SrCaO₂ (space group R-3m) (ε_biax = +2% in the (0001) plane) was studied in TASK, where its theoretical smallest direct gap equals 5.247 eV.
Within ωB97X, PbVO₃ (space group P2₁/m) (opposite spins on successive (010) layers) is found to have a theoretical smallest direct gap of 8.202 eV and a largest local magnetic moment (spin contribution) of 0.981 Bohr magnetons.